Simulation summary

r²SCAN predicts that trigonal Ba₂SnTe₃ [P3̄m1] has a formation energy of -1.4 eV/atom.

PBEsol+D3 predicts that CsAgCdSe2 [Cmme] has an electron effective mass of 0.24 m_e.

PET-MAD-S 1.6 (machine-learned potential) predicts that tetragonal ordered Ga₀.₅Al₀.₅N [P4/mmm] ((100)-plane biaxial strain: -1%) has a volume of 9 Å³/atom.

HSE gives cubic aluminum tantalate [F4̄3m] (lattice parameters set to GaTaO₄ values) a calculated smallest direct gap of 6.364 eV.